First-principles data

| crystal | case | theory | remark | segregation energy from an interstitial site in bulk NiAl (negative if bound) (most stable site) [eV] |
|---|---|---|---|---|
| interstitial B at the Σ9 (221)[1-10] symmetric tilt grain boundary in CsCl-type NiAl | one solute atom per 0.74 nm² | PBEsol | not checked against measurements | -1.93 |